First-principles data

Crystal & Case & Method & Remark & ΔE_HOMO relative to the polar Pca2_1 film, aligned at the anions [eV] & Conduction band minimum relative to that of the polar Pca21 film (aligned at the anions) [eV] \\
\hline
Pca2₁ HfO2 with 6.25% La on cation sites, compensated by vacancies on 1.56% of O sites & +2% biaxial strain relative to the polar phase's (001) plane, lowest-energy orientation for this phase, one Hf30La2O63 SQS cell & HSE06 on r2SCAN+rVV10 geometries & not checked against measurements & -0.01 & 0.08 \\